Within PBE0-D3(BJ)//ωB97X-D3(BJ), electron-impact ion-pair formation from gas-phase ZrCl$_{3}$(NCO) yielding ZrCl$_{3}$⁺ and NCO⁻ (remark: not checked against measurements) is found to have a 0 K thermochemical threshold energy of 9.40 eV.
Within r²SCAN-D4//ωB97X-D3(BJ), the gas-phase dissociative electron attachment e⁻ + CF3CH2OH → CF2CH2OH⁻ + F (parent molecule: 2,2,2-trifluoroethanol) (remark: not checked against measurements) is found to have a 0 K thermochemical threshold energy of 4.29 eV.